Calculated properties

transition-state theory on optB88-vdW//r2SCAN+rVV10 predicts that RuO4 adsorbed on a full inhibitor layer of benzotriazole (bound by benzotriazole + NH2* → C6H4N3* + NH3; 3.4 per nm²), less one molecule per cell, on NH2/NH-terminated amorphous Si3N4 (4.3 NH2/nm², 4.3 NH/nm²) (1.16 nm² supercell) (remark: not checked against measurements; one patch of a glass that a learned potential made; the slab has a lower form; with estimated vibrations) has a Arrhenius activation energy of molecular desorption (250 °C) of 0.70 eV, a log10 of the rate constant of molecular desorption in s⁻¹ (150 °C) of 7.1, a log10 of the rate constant of molecular desorption in s⁻¹ (250 °C) of 8.7 and a log10 of the rate constant of molecular desorption in s⁻¹ (350 °C) of 9.7.
transition-state theory on optB88-vdW//r2SCAN+rVV10 gives tetrakis(dimethylamido)hafnium adsorbed on a full inhibitor layer of benzenethiol (bound by PhSH + OH* → C6H5S* + H2O; 4.2 per nm²) on a-HfO2 (6.7 OH/nm²) (1.19 nm² supercell) (remark: not checked against measurements; one patch of a glass that a learned potential made; with estimated vibrations) a Arrhenius activation energy of molecular desorption (250 °C) of 0.89 eV, a log10 of the rate constant of molecular desorption in s⁻¹ (150 °C) of 8.5, a log10 of the rate constant of molecular desorption in s⁻¹ (250 °C) of 10.5 and a log10 of the rate constant of molecular desorption in s⁻¹ (350 °C) of 11.9.
transition-state theory on rev-vdW-DF2//r2SCAN+rVV10 predicts that tetrakis(dimethylamido)hafnium adsorbed on a full inhibitor layer of p-toluidine (bound by toluidine → C7H8N* + ½ H2; 2.0 per nm²) on clean tungsten (110) surface (1.48 nm² supercell) (remark: not checked against measurements; with estimated vibrations) has a Arrhenius activation energy of molecular desorption (250 °C) of 0.71 eV, a log10 of the rate constant of molecular desorption in s⁻¹ (150 °C) of 10.6 and a log10 of the rate constant of molecular desorption in s⁻¹ (250 °C) of 12.2.
transition-state theory on rev-vdW-DF2//r2SCAN+rVV10 predicts that MoOF4 adsorbed on a full inhibitor layer of (dimethylamino)trimethylsilane (bound by SiMe3(NMe2) → SiC5H14N* + ½ H2; 2.0 per nm²) on clean molybdenum (110) surface (1.54 nm² supercell) (remark: not checked against measurements; the inhibitors move aside, over an unknown barrier; with estimated vibrations) has a Arrhenius activation energy of molecular desorption (400 °C) of 2.84 eV, a log10 of the rate constant of molecular desorption in s⁻¹ (250 °C) of -10.2, a log10 of the rate constant of molecular desorption in s⁻¹ (400 °C) of -4.1 and a log10 of the rate constant of molecular desorption in s⁻¹ (550 °C) of -0.2.
transition-state theory on rev-vdW-DF2//r2SCAN+rVV10 predicts that MoCl5 adsorbed on a full inhibitor layer of acetic acid (bound by AcOH + OH* → C2H3O2* + H2O; 3.8 per nm²), less one molecule per cell, on disordered RuO2 layer on Ru(0001), with 3.8 OH per nm² (a model of ruthenium's native oxide) (1.57 nm² supercell) (remark: not checked against measurements; its electronic state is in doubt; one patch of a glass that a learned potential made; the reference layer relaxed to a lower form; with estimated vibrations) has a Arrhenius activation energy of molecular desorption (400 °C) of 1.55 eV, a log10 of the rate constant of molecular desorption in s⁻¹ (250 °C) of 4.1, a log10 of the rate constant of molecular desorption in s⁻¹ (400 °C) of 7.4 and a log10 of the rate constant of molecular desorption in s⁻¹ (550 °C) of 9.5.
transition-state theory on optB88-vdW//r2SCAN+rVV10 predicts that TaCl5 adsorbed on clean ruthenium (0001) surface (1.01 nm² supercell) (remark: not checked against measurements) has a Arrhenius activation energy of molecular desorption (250 °C) of 3.24 eV, a log10 of the rate constant of molecular desorption in s⁻¹ (150 °C) of -21.0, a log10 of the rate constant of molecular desorption in s⁻¹ (250 °C) of -13.6, a log10 of the rate constant of molecular desorption in s⁻¹ (350 °C) of -8.6 and a log10 of the rate constant of molecular desorption in s⁻¹ (450 °C) of -5.0.
transition-state theory on ωB97M-V//r2SCAN+rVV10 predicts that tricarbonyl(trimethylenemethane)ruthenium adsorbed on a full inhibitor layer of ethanol (bound by EtOH + OH* → C2H5O* + H2O; 5.4 per nm²), less one molecule per cell, on amorphous Al2O3 with 7.2 OH per nm² (1.11 nm² cell) (remark: not checked against measurements; one patch of a glass that a learned potential made; the slab has a lower form; with estimated vibrations) has a Arrhenius activation energy of molecular desorption (250 °C) of 0.80 eV, a log10 of the rate constant of molecular desorption in s⁻¹ (150 °C) of 9.1, a log10 of the rate constant of molecular desorption in s⁻¹ (250 °C) of 11.0 and a log10 of the rate constant of molecular desorption in s⁻¹ (350 °C) of 12.2.
transition-state theory on rev-vdW-DF2//r2SCAN+rVV10 predicts that bis(cyclopentadienyl)ruthenium adsorbed on a full inhibitor layer of bis(dimethylamino)dimethylsilane (bound by SiMe2(NMe2)2 → SiC4H12N* + C2H6N*; 1.1 per nm²) on pristine TiN(100) (1.78 nm² supercell) (remark: not checked against measurements; its electronic state is in doubt; with estimated vibrations) has a Arrhenius activation energy of molecular desorption (250 °C) of 0.42 eV, a log10 of the rate constant of molecular desorption in s⁻¹ (150 °C) of 11.3, a log10 of the rate constant of molecular desorption in s⁻¹ (250 °C) of 12.3 and a log10 of the rate constant of molecular desorption in s⁻¹ (350 °C) of 12.9.